Formula & Space group & Method & Remark & Result \\
\hline
BaSrTl4O4 & P2/m, no. 10 & rev-vdW-DF2 & doubtful: it relaxed to a cell whose proportions differ from the given one's by over 8% & shear modulus (VRH average) 17.36 GPa; VRH Young's modulus 44.69 GPa; highest Gamma-point phonon wavenumber of the calculated cell 395.5 cm⁻¹; E_mix (ref. SrTl2O2 and BaTl2O2, both R-3m) 5.789 meV/atom; ν_VRH 0.287 \\
Ba4HfZrO8 & Cmmm & SevenNet-l3i5 (machine-learned potential) & - & shear modulus (VRH average) 59.25 GPa; VRH Young's modulus 150.3 GPa; highest Gamma-point phonon wavenumber of the calculated cell 748.2 cm⁻¹; E_mix (ref. Ba2ZrO4 and Ba2HfO4, both I4/mmm) -0.524 meV/atom; ν_VRH 0.268; speed of sound (longitudinal, polycrystalline) 5.372 km s⁻¹ \\
In3GaSe4Te4 & P1 & PET-MAD-S 1.6+D3(BJ) (machine-learned potential) & - & shear modulus (VRH average) 13.96 GPa; VRH Young's modulus 36.42 GPa; highest Gamma-point phonon wavenumber of the calculated cell 224.3 cm⁻¹; ν_VRH 0.305; speed of sound (longitudinal, polycrystalline) 2.928 km s⁻¹; aggregate shear-wave velocity V_S 1.552 km s⁻¹ \\
BiInSb2Se6 & Cm, no. 8 & MACE-MPA-0+D3(BJ) (machine-learned potential) & - & shear modulus (VRH average) 16.06 GPa; VRH Young's modulus 42.04 GPa; ν_VRH 0.309 \\
RuW3Ni2Cu2Al8 & Fmmm, no. 69 & PET-OMat-S (machine-learned potential) & - & shear modulus (VRH average) 60.03 GPa; VRH Young's modulus 159.2 GPa; highest Gamma-point phonon wavenumber of the calculated cell 342.7 cm⁻¹; ν_VRH 0.326; speed of sound (longitudinal, polycrystalline) 5.297 km s⁻¹; aggregate shear-wave velocity V_S 2.690 km s⁻¹ \\
BaAg2Ga3 & P6/mmm, no. 191 & PET-MAD-S 1.6 (machine-learned potential) & - & shear modulus (VRH average) 26.04 GPa; VRH Young's modulus 68.00 GPa; single-crystal elastic constant C11 87.27 GPa; single-crystal elastic constant C12 38.92 GPa; single-crystal elastic constant C13 40.81 GPa; single-crystal elastic constant C33 113.5 GPa \\
TiNb2TaC4 & P4/mmm & MACE-MPA-0 (machine-learned potential) & - & shear modulus (VRH average) 203.3 GPa; VRH Young's modulus 505.1 GPa; single-crystal elastic constant C11 677.8 GPa; single-crystal elastic constant C12 156.5 GPa; single-crystal elastic constant C13 150.6 GPa; single-crystal elastic constant C33 665.7 GPa \\
SrNi4Cu8 & I4/mmm, no. 139 & PET-OMat-S (machine-learned potential) & - & shear modulus (VRH average) 44.75 GPa; VRH Young's modulus 118.9 GPa; single-crystal elastic constant C11 213.4 GPa; single-crystal elastic constant C12 40.00 GPa; single-crystal elastic constant C13 84.48 GPa; single-crystal elastic constant C33 202.3 GPa \\
Sr3Ga4 & Immm, no. 71 & PET-OMat-S (machine-learned potential) & - & shear modulus (VRH average) 18.59 GPa; VRH Young's modulus 46.49 GPa; ν_VRH 0.250; speed of sound (longitudinal, polycrystalline) 3.579 km s⁻¹; aggregate shear-wave velocity V_S 2.066 km s⁻¹; Debye characteristic temperature from elastic data 221.0 K \\
HfZr4Al & Amm2, no. 38 & PET-OMAD-S (machine-learned potential) & - & shear modulus (VRH average) 47.37 GPa; VRH Young's modulus 122.2 GPa; highest Gamma-point phonon wavenumber of the calculated cell 258.9 cm⁻¹; E_mix (ref. Hf5Al and Zr5Al, both P-62m) -2.860 meV/atom; ν_VRH 0.290; speed of sound (longitudinal, polycrystalline) 4.627 km s⁻¹ \\
Hf3ZrC2Sn2 & P3m1 & PET-MAD-S 1.6 (machine-learned potential) & - & shear modulus (VRH average) 86.28 GPa; VRH Young's modulus 207.9 GPa; single-crystal elastic constant C11 224.1 GPa; single-crystal elastic constant C12 51.12 GPa; single-crystal elastic constant C13 72.56 GPa; single-crystal elastic constant C33 216.9 GPa \\
Li2CaZrAs4 & P4mm, no. 99 & PET-OMAD-S (machine-learned potential) & - & shear modulus (VRH average) 33.74 GPa; VRH Young's modulus 86.21 GPa; single-crystal elastic constant C11 106.2 GPa; single-crystal elastic constant C12 83.01 GPa; single-crystal elastic constant C13 32.10 GPa; single-crystal elastic constant C33 91.86 GPa \\
TaWN & P3m1, no. 156 & PET-OMAD-S (machine-learned potential) & - & shear modulus (VRH average) 86.79 GPa; VRH Young's modulus 237.6 GPa; single-crystal elastic constant C11 398.2 GPa; single-crystal elastic constant C12 211.6 GPa; single-crystal elastic constant C13 271.3 GPa; single-crystal elastic constant C33 435.8 GPa \\
SrCa2PSb & P4mm, no. 99 & DFT-HSE06 & - & shear modulus (VRH average) 16.49 GPa; VRH Young's modulus 41.57 GPa; single-crystal elastic constant C11 78.80 GPa; single-crystal elastic constant C12 8.59 GPa; single-crystal elastic constant C13 18.92 GPa; single-crystal elastic constant C33 30.18 GPa \\
Co2Ni2Cu3 & R3m, no. 160 & PET-OMat-S (machine-learned potential) & - & shear modulus (VRH average) 73.79 GPa; VRH Young's modulus 193.9 GPa; single-crystal elastic constant C11 305.2 GPa; single-crystal elastic constant C12 123.0 GPa; single-crystal elastic constant C13 98.56 GPa; single-crystal elastic constant C33 311.6 GPa \\
KGeF3 & P2_1/m, no. 11 & DFT-PBEsol & - & shear modulus (VRH average) 8.00 GPa; VRH Young's modulus 20.15 GPa; ν_VRH 0.259; speed of sound (longitudinal, polycrystalline) 2.824 km s⁻¹; aggregate shear-wave velocity V_S 1.611 km s⁻¹ \\
BeZn3Te4 & P-43m, no. 215 & DFT-PBEsol & - & shear modulus (VRH average) 27.36 GPa; VRH Young's modulus 70.04 GPa; single-crystal elastic constant C11 77.70 GPa; single-crystal elastic constant C12 40.71 GPa; single-crystal elastic constant C44 35.58 GPa; ν_VRH 0.280 \\
LaGaSe2 & Pm, no. 6 & DFT-PBEsol & - & shear modulus (VRH average) 39.64 GPa; VRH Young's modulus 99.06 GPa; ν_VRH 0.249 \\
LaYAl2O6 & Imm2, no. 44 & MACE-MPA-0 (machine-learned potential) & - & shear modulus (VRH average) 108.0 GPa; VRH Young's modulus 271.6 GPa; highest Gamma-point phonon wavenumber of the calculated cell 725.5 cm⁻¹; E_mix (ref. LaAlO3 and YAlO3, both Imma) 5.635 meV/atom; ν_VRH 0.258; speed of sound (longitudinal, polycrystalline) 7.564 km s⁻¹ \\
Sc3CoZn2 & P4/mmm, no. 123 & SevenNet-0 (machine-learned potential) & - & shear modulus (VRH average) 21.91 GPa; VRH Young's modulus 60.40 GPa; single-crystal elastic constant C11 116.3 GPa; single-crystal elastic constant C12 73.56 GPa; single-crystal elastic constant C13 69.03 GPa; single-crystal elastic constant C33 96.80 GPa \\
CdHg3S2Se2 & Amm2, no. 38 & DFT-PBEsol & - & shear modulus (VRH average) 14.64 GPa; VRH Young's modulus 40.39 GPa; highest Gamma-point phonon wavenumber of the calculated cell 267.0 cm⁻¹; ν_VRH 0.380; speed of sound (longitudinal, polycrystalline) 3.239 km s⁻¹; aggregate shear-wave velocity V_S 1.427 km s⁻¹ \\
Y3Pt2Ni & P4/mmm, no. 123 & SevenNet-0 (machine-learned potential) & - & shear modulus (VRH average) 24.16 GPa; VRH Young's modulus 67.07 GPa; single-crystal elastic constant C11 132.7 GPa; single-crystal elastic constant C12 84.68 GPa; single-crystal elastic constant C13 84.06 GPa; single-crystal elastic constant C33 128.5 GPa \\
CuGaSi2O6 & R3 & MACE-MPA-0 (machine-learned potential) & - & shear modulus (VRH average) 47.17 GPa; VRH Young's modulus 130.4 GPa; single-crystal elastic constant C11 380.9 GPa; single-crystal elastic constant C12 158.6 GPa; single-crystal elastic constant C13 95.80 GPa; single-crystal elastic constant C33 252.1 GPa \\
FeCu4SeS3 & Cm, no. 8 & MACE-MPA-0 (machine-learned potential) & - & shear modulus (VRH average) 32.85 GPa; VRH Young's modulus 83.70 GPa; highest Gamma-point phonon wavenumber of the calculated cell 321.8 cm⁻¹; E_mix (ref. FeCu4S4 and FeCu4Se4, both I-42m) 3.071 meV/atom; ν_VRH 0.274; speed of sound (longitudinal, polycrystalline) 4.547 km s⁻¹ \\